* amorphous HfSiO4 network, reaction Hf-O + H2S → Hf-SH + H-O of one molecule with one Hf-O bond, minimum over the sampled bonds of this type: rev-vdW-DF2 on r²SCAN+rVV10 geometries (remark: the same calculation in r2SCAN+rVV10 missed its lab check on reaction energies; a learned potential made the glass; the search is unsure in glasses with a metal; the attacked bond doesn't fully break) E(product) − E(empty glass) − E(free molecule) -0.87 eV
* bare Rh(111), reaction WF5* → WF4* + F* (further dissociation; following WF6 → WF5* + F*; the grafted W is bonded to three Rh of the surface), 0.99 nm² cell: r²SCAN+rVV10 (remark: r2SCAN+rVV10's magnetism here may be an artefact) R(W-F) in the transition-state geometry, bond broken 2.63 Å, lower bound on the imaginary vibrational wavenumber of the transition state 112 cm⁻¹